First-principles data

ωB97M-V/SMD//B3LYP-D4 run on sixth intermediate in the aqueous cleavage of the Si-N bond of Si(NH2)3-NH2 (a cluster model of silicon nitride) by water (helped by H2PO4⁻), 3 further explicit waters, etchant at 1 mol/L, associative path; at this point: adduct finished: Wiberg bond order between the central Si and the leaving N = 0.45, IAO charge on the central Si atom = 1.73 e, IAO charge on the leaving N = -0.76 e
r²SCAN+rVV10 run on (Li, Hf)-codoped w-AlN with Li on 8.33% and Hf on 16.7% of cation sites, stress-free, one quasi-random Al36Hf8Li4N48 cell (remark: this method missed its lab check) finished: optical dielectric constant normal to the c-axis = 4.77, ε_∞ parallel to c = 4.99